First-principles data

CuGaCl4 in P-42c by r2SCAN -> bulk modulus 14 GPa
Ti8O13 in R-3 by r2SCAN -> bulk modulus 179 GPa
Bi5Se5S2 in C2/m by r2SCAN+rVV10 -> bulk modulus 40 GPa
DyYO3 in C2 by r2SCAN -> bulk modulus 153 GPa
Nb5S4 in I4/m by r2SCAN -> bulk modulus 143 GPa
murdochite-type Ni6MnO8 in Fm-3m by r2SCAN -> bulk modulus 187 GPa
WMnB2 in Amm2 by r2SCAN -> bulk modulus 277 GPa
ZrNbB2 in Amm2 by r2SCAN -> bulk modulus 219 GPa
distorted-rutile NbO2 in I41/a by r2SCAN -> bulk modulus 237 GPa; vs measured: bulk modulus = 234.55 GPa (tetragonal, 298 K, isothermal, Hill average from single-crystal constants, ultrasonic pulse)
Ba2HfO4 in I4/mmm by r2SCAN -> bulk modulus 120 GPa
Na4Fe(P3O9)2·2H2O in P-1 by r2SCAN+U -> bulk modulus 32 GPa
PrCoGe in P4/nmm by r2SCAN -> bulk modulus 72 GPa
Bi4Te5Se in C2/m by r2SCAN+rVV10 -> bulk modulus 31 GPa
BaTe3 in P-421m by r2SCAN -> bulk modulus 26 GPa
Pr2CdO2 in I4/mmm by r2SCAN -> bulk modulus 64 GPa
Th5CSb3 in P63/mcm by r2SCAN -> bulk modulus 94 GPa